DFT results

Calculations on a fluorine–gallium defect pair (F_O–Ga_Hf) in hafnium zirconate (HfZrO4) (#7) (polar orthorhombic phase, Hf and Zr in alternate (001) planes, charge +1, spin 1/2, on the O site with 2 Hf and 1 Zr at a mean 2.11 Å, about C1 symmetry, nucleus: Zr with 7 O at 2.02 to 2.37 Å, 2.37 Å from the atom with the most spin) with DD-PBE0 on HSE06 geometries (remark: a lower, rearranged state exists) yield a ⁹¹Zr quadrupole coupling constant C_Q of -45.1 MHz and a Voronoi spin population of the atom of -0.009 electrons. Calculations on a surface Ni atom (bonded to 9 Ni, and to Mo of the adsorbate; level with the adsorbate-free surface's top heavy atom) beside the adsorbed product of the step MoO2Cl2 → MoO2Cl* + Cl* on clean Ni(111) (adsorbed at an areal density of 1.20/nm²) with PBEsol ΔSCF on r²SCAN+rVV10 geometries (remark: its lab check passed, but had no case like this; its calibration, in a metal, may not carry over; the product may have lower forms; about the mean of a spin-split line) yield a binding energy of the Ni 2p3/2 photoemission line (zero at the Fermi level, calibrated using one measured line) of 852.52 eV. Calculations on the aqueous cleavage of the Zn-O bond of Zn(OH)(H2O)2-OZn(OH)(H2O)2 (a cluster model of an oxide of In, Ga, Zn or Sn, such as IGZO or ITO) by water (helped by NH3) (hydrolysis in 1 M etchant with 3 extra explicit solvent waters) with ωB97M-V/C-PCM//B3LYP-D4 (remark: this method missed its lab check; the metal has fewer neighbors than in many solids, so may react far more easily than its film; the metal may hold too few waters; ωB97M-V's barriers on metals are below measured ones; forms with a further bridge, which can be much lower, were left out) yield a ΔG‡ at 25 °C (maximum rise in G from the reactants or any prior on- or off-path minimum) of 59.5 kJ mol⁻¹ and a log10 of the reaction rate per bond in 1/s from the Eyring equation at 25 °C with 1 M etchant of 2.4. With HSE, we obtain for Si-on-Ga substitutional defect near the amorphous SiO2/amorphous InGaZnO4 heterointerface (6.2 Å into the amorphous InGaZnO4 from interface 2, at a site bonded to 5 O, Fermi level at the VBM of amorphous InGaZnO4, against Si and α-Ga) (remark: one site in one model; not converged with the cell's size; a hybrid's energy for a metal is a doubtful reference; not checked against measurements) a formation energy of the defect with charge q = +1 of -4.95 eV. Calculations on the reaction H2 → H* + H* (dissociative adsorption) on clean Cu(100) (surface supercell of 1.01 nm²) with transition-state theory on RPBE//r²SCAN+rVV10 (remark: r2SCAN+rVV10 missed its lab check on barriers) yield a log₁₀ of the rate of crossing the barrier from the gas, per free site, in s⁻¹, at p = 1 Torr and T = 100 °C of -4.5, a log₁₀ of the rate of crossing the barrier from the gas, per free site, in s⁻¹, at p = 1 Torr and T = 200 °C of -2.7, a log₁₀ of the rate of crossing the barrier from the gas, per free site, in s⁻¹, at p = 1 Torr and T = 300 °C of -1.5 and a log₁₀ of the rate of crossing the barrier from the gas, per free site, in s⁻¹, at p = 1 Torr and T = 400 °C of -0.6. With RPBE on r²SCAN geometries, we obtain for an extra Ga atom in amorphous W50Si20N30 (relaxed from the largest voids, mean over sites) (remark: the same calculation in r2SCAN missed its lab check; a learned potential made the glass; the glass settled further at some sites; some hops don't start from their lowest state; single hops understate the barrier to diffusion) a minimum single-hop barrier of 1.57 eV and a solution energy at the transition state of the lowest-barrier hop (bulk Ga reference) of 2.38 eV. Calculations on CH3CH2OH* decomposition to CH3CHOH* and H* on the (111) face of rhodium carrying 1.9 acetylacetonate groups per square nanometer (1.57 nm² cell, acac: acetylacetonate) with harmonic transition-state theory on optB88-vdW//rev-vdW-DF2 (remark: the same calculation in rev-vdW-DF2 missed its lab check on clean surfaces' barriers; any barrier to entering the layer is left out) yield a log10 of the reactive sticking coefficient at 300 °C, neglecting site blocking by the layer of -3.3. With ωB97M-V/SMD//B3LYP-D4, we obtain for the first saddle point for aqueous HF/HCl cleavage of the Si-N bond of Si(NH2)2(OH)-N(SiH3)2, a cluster model of SiN_x, with HF as the etchant (3 further explicit waters, etchant at 1 mol/L, its parts already together, associative path; at this point: Si-F forms and H transfer) a Wiberg bond index (WBI) for the Si-N bond to the departing group of 0.76, an IAO partial charge of the central Si of 1.79 e, an IAO charge q(N) of the leaving atom of -1.33 e and a Wiberg bond index of the forming Si–F bond of 0.16.